{"formula": "ordered HgS0.25Se0.25Te0.5", "sg": "I-4, No. 82", "xc": "HSE06", "calculated energy gap [eV]": 0.00}
{"formula": "N-Nb2O5", "sg": "C2/m, No. 12", "case": "(001) biaxial strain, ε = +2%", "xc": "HSE06", "εzz (z normal to the (001) plane) [%]": -0.881}
{"formula": "C3Si2", "sg": "R3m, No. 160", "case": "pressurized to 4 GPa", "xc": "GFN1-xTB (tight binding)", "remark": "doubtful: it relaxed to a cell whose proportions differ from the given one's by over 8%", "volume per atom [Å³/atom]": 10.2}
{"formula": "Au6CoPd", "sg": "I4/mmm, No. 139", "xc": "EAM (force field)", "B0 [GPa]": 175}